{"formula": "Si-C bond cleavage in aqueous solution at the corner SiH-CH2 site of the otherwise H-capped Si4(CH2)6 cage (model cluster for SiC) by HF2⁻", "case": "with 3 extra water molecules treated explicitly, 1 mol L⁻¹ etchant, direct pathway involving no adduct", "xc": "r2SCAN-D4/SMD//B3LYP-D4", "remark": "this method missed its lab check", "Gibbs energy barrier at 25 °C (largest rise from the reactants or any minimum reached first) [kJ/mol]": 156.0, "log10 of the Eyring rate per bond in s⁻¹ (25 °C, 1 mol/L of etchant)": -14.5}
{"formula": "Cu2O", "sg": "#224", "case": "zinc–hydrogen defect pair (Zn_Cu–H_i), ground-state structure at each charge state q", "xc": "HSE", "remark": "the supercell may bias an open shell's anisotropy; not checked against measurements", "slope of the formation energy with tensile biaxial strain in the (001) plane (charge +1, Fermi level at the valence band top, minimum over orientations) [meV/%]": -29, "slope of the formation energy with tensile biaxial strain in the (001) plane (charge +1, Fermi level at the valence band top, maximum over orientations) [meV/%]": 23, "slope of the formation energy with tensile strain under uniaxial stress along [110] (charge +1, Fermi level at the valence band top, minimum over orientations) [meV/%]": -13, "slope of the formation energy with tensile strain under uniaxial stress along [110] (charge +1, Fermi level at the valence band top, maximum over orientations) [meV/%]": 17}
{"formula": "hexagonal La2O3", "sg": "#164", "case": "fluorine replacing oxygen (F_O), O sublattice position coordinated by 6 La atoms, mean separation 2.73 Å, total spin magnetization 1 μB (charge state 0), 0 μB (charge state -1), metastable state of the -1 defect", "xc": "r²SCAN", "remark": "one charge would lose its carrier to a band; from an extrapolated curve; such barriers missed their lab check, and real ones can be far lower", "Marcus capture barrier (electron capture at charge 0) [eV]": 0.14}
{"formula": "the reaction Ti(N(CH3)2)4(g) + 2 SiH4(g) → TiSi2(s) + 4 HCN(g) + 6 H2(g) + 4 CH4(g)", "xc": "RPBE//rev-vdW-DF2", "remark": "this method missed its lab check, putting depositions too far uphill", "electronic reaction energy [eV]": 3.51, "reaction free energy with each gas at 1 bar (200 °C) [eV]": -4.54, "reaction free energy with each gas at 1 bar (300 °C) [eV]": -5.98, "reaction free energy with each gas at 1 bar (400 °C) [eV]": -7.43}
{"formula": "bare monoclinic HfO2(001)", "case": "C atom (bonded to O and Mo, and to O of the surface) of intact adsorbed Mo(CO)6, coverage 0.95 per nm²", "xc": "HSE06 ΔSCF on r2SCAN+rVV10 geometries", "remark": "not checked against measurements; the surface is metastable, as it has a lower form; a bond of the surface opens", "core-level C 1s binding-energy shift (relative to C bonded to O and Mo in gaseous hexacarbonylmolybdenum) [eV]": -0.87}
{"formula": "ordered In0.5Al0.5P", "sg": "#115", "case": "interstitial tantalum atom (Ta_i), growth conditions chosen to minimise the dopant's formation energy, Ta chemical potential -1.29 eV referenced to the element", "xc": "r2SCAN with HSE06 band edges", "remark": "a lower state may be missing; an unsure finite-size correction; not checked against measurements", "formation energy with Fermi level at valence band top (charge +5) [eV]": 2.23, "formation energy with Fermi level at valence band top (charge +4) [eV]": 2.21, "formation energy with Fermi level at valence band top (charge +3) [eV]": 2.55}
{"formula": "gaseous SbMe2", "case": "name: dimethylantimony", "xc": "G0W0@ωB97X-D3(BJ)//ωB97X-D3(BJ)", "remark": "not checked against measurements", "binding energy of occupied level 1 (counted from the highest, with levels of like energy grouped) [eV]": 7.7, "binding energy of occupied level 2 (counted from the highest, with levels of like energy grouped) [eV]": 9.1, "binding energy of occupied level 3 (counted from the highest, with levels of like energy grouped) [eV]": 9.5, "binding energy of occupied level 4 (counted from the highest, with levels of like energy grouped) [eV]": 10.7, "binding energy of occupied level 5 (counted from the highest, with levels of like energy grouped) [eV]": 14.0, "binding energy of occupied level 6 (counted from the highest, with levels of like energy grouped) [eV]": 14.5}
{"formula": "YAG (Y3Al5O12)", "sg": "Ia-3d", "case": "K on Al's site, on the 16a site with 6 O neighbours at a mean 1.92 Å, with the pure elements as reservoirs", "xc": "HSE", "remark": "not checked against measurements", "formation energy with Fermi level at valence band top (charge 0) [eV]": 11.96}
{"formula": "beta-Si3N4 (0001) surface, 6.0 NH2/nm² + 6.0 NH/nm²", "case": "reaction N-WCl4* + NH3 + NH3 → N-WCl3(NH2)* + NH3·HCl (co-reactant's ligand exchange; following N-H* + WCl5 → N-WCl4* + HCl; the grafted W is bonded to one N of the surface; one surface proton has also moved), 1.50 nm² surface cell", "xc": "ωB97M-V//r2SCAN+rVV10", "remark": "not checked against measurements", "co-adsorption energy of both molecules before reaction (negative if bound) [eV]": -1.37, "reaction energy (from the separated reactants to the adsorbed products, before desorption) [eV]": -0.55}
{"formula": "rutile SnO2", "case": "silver replacing tin (Ag_Sn), total magnetization (μB): 1 for q = 0, 2 for q = -1", "xc": "DD-r2SCAN", "remark": "such values missed their lab check", "vertical emission energy if radiative (electron capture at charge 0) [eV]": 1.31, "vertical photoionization energy (electron release from charge -1) [eV]": 3.07, "vertical emission energy if radiative (hole capture at charge -1) [eV]": 0.92, "vertical photoionization energy (hole release from charge 0) [eV]": 2.68}
{"formula": "amorphous oxide of In and Ga in the atomic ratio 2:1", "case": "O atom (bonded to 3 In; 3.37 Å from the defect) at interstitial H (charge -1; as a hydroxyl; nearest metals In at 2.8 Å, In at 2.9 Å, Ga at 2.9 Å, In at 3.0 Å and In at 3.1 Å)", "xc": "r²SCAN", "remark": "not checked against measurements; a learned potential made the glass; metals trap two of the electrons, and in HSE06 such forms are almost never as stable as charge +1; includes a lasting rearrangement of the glass; without the cell's charged background, about 0.2 eV higher per unit of positive charge; with the core hole its sign may differ", "initial-state O 1s binding-energy shift (relative to its element's mean in the defect-free film) [eV]": 0.28, "initial-state O 1s binding-energy shift (relative to the same atom without the defect) [eV]": 0.10}
{"formula": "non-crystalline In–Ga–Zn oxide with [In]:[Ga]:[Zn] = 5:1:6", "case": "In atom (with a share of the trapped electrons; neighbours O at 2.06, 2.13 and 2.15 Å; nearest metal In at 2.73 Å; 2.67 Å from the defect) at interstitial H (charge -1; as a hydroxyl; nearest metals Zn at 2.6 Å, In at 2.7 Å, Ga at 2.8 Å, Zn at 2.8 Å and In at 2.8 Å)", "xc": "LAK on r2SCAN geometries", "remark": "such values missed their lab check, which had only other elements; a learned potential made the glass; it may ionize in a larger cell; metals trap two of the electrons, and in HSE06 such forms are almost never as stable as charge +1; the sign means little, as η is near 1", "quadrupole coupling C_Q of ¹¹⁵In [MHz]": 236, "field-gradient asymmetry η": 0.92}
{"formula": "cyclo[C(CH)CHCHCHCH]* → cyclo[C(C)CHCHCHCH]* + H* on Rh(100)", "xc": "harmonic transition-state theory on rev-vdW-DF2", "remark": "this method missed its lab check on barriers", "log10 of the forward rate constant in s⁻¹ (200 °C)": 8.4, "log10 of the forward rate constant in s⁻¹ (300 °C)": 9.2, "log10 of the forward rate constant in s⁻¹ (400 °C)": 9.9, "log10 of the backward rate constant in s⁻¹ (300 °C, per site at unit coverages)": 7.4}
{"formula": "HfS2 (P-3m1) with Cl on 1.04% of the S sites (3.1×10²⁰ cm⁻³)", "case": "bulk layered crystal, periodic array of neutral dopants, at the undoped r2SCAN+rVV10 lattice, site symmetry 3m", "xc": "r2SCAN+rVV10", "remark": "not checked against measurements", "mean nearest-neighbor distance of Cl [Å]": 2.690, "displacement of Cl from the lattice site [Å]": 0.00, "mean nearest-neighbor distance of the replaced atom in the undoped host [Å]": 2.539}
{"formula": "V adatom on Au(100)", "xc": "transition-state theory on r2SCAN+rVV10", "remark": "this method missed its lab check on barriers", "rate per path of hopping in the easiest direction (25 °C) [s⁻¹]": 0.012, "rate per path of hopping in the easiest direction (100 °C) [s⁻¹]": 11, "rate per path of hopping in the easiest direction (250 °C) [s⁻¹]": 25000, "rate per path of hopping in the easiest direction (400 °C) [s⁻¹]": 1.8e+06}
{"formula": "amorphous In-Ga-Zn oxide (In:Ga:Zn = 1:1:4)", "case": "Zn atom (bonded to 4 O at 1.93 to 1.97 Å), defect-free, quenched sample 6", "xc": "HSE06 on r2SCAN geometries", "remark": "such values missed their lab check; a learned potential made the glass", "quadrupole coupling C_Q of ⁶⁷Zn [MHz]": 6.7}
{"formula": "amorphous In-Ga oxide (In:Ga = 1:2)", "case": "O atom (bonded to 1 In and 3 Ga; 3.17 Å from the defect) at interstitial H (charge -1; as a hydroxyl; nearest metals Ga at 2.5 Å, In at 2.7 Å, Ga at 2.8 Å, Ga at 3.0 Å and In at 3.1 Å)", "xc": "r²SCAN", "remark": "not checked against measurements; a learned potential made the glass; metals trap two of the electrons, and in HSE06 such forms are almost never as stable as charge +1; without the cell's charged background, about 0.2 eV higher per unit of positive charge; with the core hole its sign may differ", "initial-state O 1s binding-energy shift (relative to its element's mean in the defect-free film) [eV]": 0.42, "initial-state O 1s binding-energy shift (relative to the same atom without the defect) [eV]": -0.23}
{"formula": "clean GaSb(110)", "case": "reaction Al(CH3)3(g) → Al(CH3)2* + CH3* (dissociative adsorption; Al(CH3)2 goes to the Sb atom and CH3 to the Ga atom) at two bonded surface atoms (bare Ga and bare Sb), 1.58 nm² cell", "xc": "r2SCAN+rVV10", "length of the new Al-Sb bond in the product [Å]": 2.65, "length of the new C-Ga bond in the product [Å]": 1.98}
{"formula": "α-Al2O3", "sg": "#167", "case": "carbon–chlorine defect pair (C_Al–Cl_O), charge +1, spin 1/2, about C1 symmetry, nucleus: Cl with 3 Al at 2.13 to 2.27 Å and 1 C at 2.39 Å, part of the defect, 2.39 Å from the atom with the most spin", "xc": "HSE", "remark": "the sign means little, as η is near 1", "quadrupole coupling eQVzz/h of ³⁵Cl [MHz]": 11.1, "field-gradient asymmetry η": 0.94}
{"formula": "bare monoclinic ZrO2(001)", "case": "ordered monolayer of the sulfonic acid C10H5F17O3S (R-SO3H → RSO3* + H*, R = 1H,1H,2H,2H-perfluorodecyl, H* on a surface anion), 1.86 molecules per nm², 1 per cell", "xc": "rev-vdW-DF2", "remark": "this kind of calculation missed its lab check; such tilts were far too large; includes a rearrangement of the surface", "tilt of the tails from the surface normal [degrees]": 61}
{"formula": "bare Ru(0001)", "case": "band of the W-C stretch of C bonded to O, Ru and W (mixed with the skeletal bend at C bonded to O and W; skeletal bend at W bonded to four C and four Ru; 2 modes per cell) at the reacting site after the step W(CO)5* → W(CO)4* + CO* (earlier: W(CO)6 dissociates at its bond to CO), 1.0 nm² cell", "xc": "r2SCAN+rVV10", "remark": "such values missed their lab check in r2SCAN+rVV10; the product may have lower forms", "harmonic wavenumber (intensity-weighted mean) [cm-1]": 475}
{"formula": "Cl adsorbed as a single atom on NiSi(111) with Ni/Si termination and 2.6 PF3 units per nm² preadsorbed", "case": "surface cell area 1.16 nm²", "xc": "rev-vdW-DF2", "remark": "this method missed its lab check on clean surfaces", "adsorption energy (negative if bound) [eV]": -3.91, "change in adsorption energy from the clean surface (positive if weaker) [eV]": -0.08}
{"formula": "amorphous InGaZnO4 (cooled at 3 K/ps)", "case": "Ga atom (bonded to 4 O; 3.55 Å from the defect) at an O vacancy holding one H (charge -1; as H on metal; the missing O was bonded to 2 Ga and 2 Zn; nearest metals Ga at 1.6 Å, Zn at 1.7 Å, Zn at 2.0 Å, Ga at 2.5 Å and Zn at 3.4 Å)", "xc": "HSE06 on r2SCAN geometries", "remark": "such values missed their lab check; a learned potential made the glass; it may ionize in a larger cell; metals trap two of the electrons, and in HSE06 such forms are almost never as stable as charge +1; the sign means little, as η is near 1", "quadrupole coupling C_Q of ⁷¹Ga [MHz]": 6.7}
{"formula": "alpha-quartz SiO2", "case": "gallium–tin defect pair (Ga_Si–Sn_Si), charge 0, spin 1/2, about C1 symmetry, nucleus: Si with 4 O at 1.59 to 1.62 Å, 3.34 Å from the atom with the most spin", "xc": "r2SCAN on HSE06 geometries", "remark": "the isotropic part lacks core polarization", "isotropic ²⁹Si hyperfine coupling a [MHz]": 1.72, "axial ²⁹Si hyperfine coupling b (A∥ = a + 2b) [MHz]": -0.37}
{"formula": "the reactant complex of the gas-phase protolysis Rh(OH)2Cl + H2O → Rh(OH)3 + HCl", "case": "singlet", "xc": "r2SCAN-D4//ωB97X-D3(BJ)", "remark": "not checked against measurements", "enthalpy at 298 K relative to the separated reactants [kJ/mol]": -66.2}
{"formula": "amorphous oxide of In and Ga in the atomic ratio 1:1", "case": "O atom (bonded to 3 In; 2.89 Å from the defect) at an O vacancy holding one H (charge +1; as H on metal; the missing O was bonded to 1 In and 2 Ga; nearest metals Ga at 1.9 Å, Ga at 1.9 Å, In at 2.4 Å, In at 3.4 Å and Ga at 3.5 Å)", "xc": "HSE06 on r2SCAN geometries", "remark": "such values missed their lab check; a learned potential made the glass", "quadrupole coupling C_Q of ¹⁷O [MHz]": 6.23}
{"formula": "cleavage of the Si–O bond by aqueous OH⁻ in the Si(OSiH3)(OH)2-OSiH3 cluster model of SiO2", "case": "2 additional explicit H₂O, etchant at 1 mol L⁻¹, associative reaction path", "xc": "DLPNO-CCSD(T)/CBS//B3LYP-D4 plus ωB97M-V/SMD solvation", "remark": "this method missed its lab check", "Gibbs energy barrier at 25 °C (largest rise from the reactants or any minimum reached first) [kJ/mol]": 58.1, "log10 of the Eyring rate per bond in s⁻¹ (25 °C, 1 mol/L of etchant)": 2.6}
{"formula": "non-crystalline In–Ga–Zn oxide with [In]:[Ga]:[Zn] = 2:1:3", "case": "O atom (bonded to 1 In, 1 Ga and 1 Zn; to 2 In, 1 Ga and 1 Zn without the defect; 2.51 Å from the defect) at an O vacancy (charge +2; the missing O was bonded to 1 Ga and 3 Zn; nearest metals Zn at 2.2 Å, Ga at 2.2 Å, Zn at 2.2 Å, Zn at 2.6 Å and Ga at 3.2 Å)", "xc": "r²SCAN", "remark": "not checked against measurements; a learned potential made the glass; includes a lasting rearrangement of the glass; without the cell's charged background, about 0.2 eV higher per unit of positive charge; with the core hole its sign may differ", "initial-state O 1s binding-energy shift (relative to its element's mean in the defect-free film) [eV]": 0.59, "initial-state O 1s binding-energy shift (relative to the same atom without the defect) [eV]": 0.24}
{"formula": "P_Si–H complex near the Si(001)/SiO2 interface", "case": "at a depth of 2.7 Å in the Si from interface 1", "xc": "HSE", "remark": "one site in one model; includes a wider rearrangement of the stack; its depth differs with its charge; not checked against measurements", "binding energy (positive if bound) relative to a free H atom (charge +1 before and after) [eV]": 0.93}
{"formula": "amorphous SiBCN network in which 8% of the atoms are hydrogen (simulation cell Si28B24N54C8H10)", "case": "reaction Si-N + CH3OH → Si-OCH3 + H-N of one molecule with one Si-N bond, at one 1.77 Å bond picked for a low transition state, with the attacked Si bonded to 3 N and 1 C, and the leaving N to 1 H, 1 B and 1 Si at angles of 108° and 146° to the bond", "xc": "PBE0-D3(BJ) on r2SCAN+rVV10 geometries", "remark": "the glass is a bond-switching model; this glass's gap and easiest reactions may be those of defects", "calculated gap of the cell at Γ (before the molecule comes) [eV]": 4.09, "calculated gap of the cell at Γ (with the molecule beside it, before it reacts) [eV]": 4.13, "calculated gap of the cell at Γ (at the transition state) [eV]": 4.08, "calculated gap of the cell at Γ (in the product) [eV]": 4.11}
{"formula": "gaseous FeBr", "case": "name: iron monobromide", "xc": "binary-encounter-Bethe (BEB) theory on G0W0 levels//ωB97X-D3(BJ)", "remark": "not checked against measurements; a ground state's spin is unsure", "electron-impact ionization rate coefficient (Maxwellian electrons, kT = 2 eV) [m³/s]": 5.6e-16, "electron-impact ionization rate coefficient (Maxwellian electrons, kT = 3 eV) [m³/s]": 3.5e-15, "electron-impact ionization rate coefficient (Maxwellian electrons, kT = 5 eV) [m³/s]": 1.8e-14, "electron-impact ionization rate coefficient (Maxwellian electrons, kT = 10 eV) [m³/s]": 7.5e-14}
{"formula": "bixbyite In2O3", "sg": "Ia-3", "case": "N on O's site next to Zn on In's site, charge -1, spin 1/2, on the In site with 6 O at a mean 2.19 Å, about C1 symmetry, nucleus: O with 1 Zn at 2.07 Å and 3 In at 2.18 to 2.24 Å, 2.92 Å from the atom with the most spin", "xc": "HSE", "principal ¹⁷O hyperfine value (smallest in size) [MHz]": -4.66, "principal ¹⁷O hyperfine value (middle in size) [MHz]": -5.32, "principal ¹⁷O hyperfine value (largest in size) [MHz]": -19.4, "core-polarization part of the isotropic ¹⁷O hyperfine coupling [MHz]": 3.53}